Computed values

PBEsol run on ZnBa₃O₄ (Cmmm) finished: mean atomic volume = 18.8 Å^3/atom
HSE06 run on Na2YAgIBr5 (P1) finished: mean atomic volume = 33.8 Å^3/atom
BEEF-vdW run on Cd₃BeSe₄ (P4̄3m) finished: mean atomic volume = 26.7 Å^3/atom
OFR2 run on Hf₃SrBa₂O₉ (P3̄m1) finished: mean atomic volume = 14.1 Å^3/atom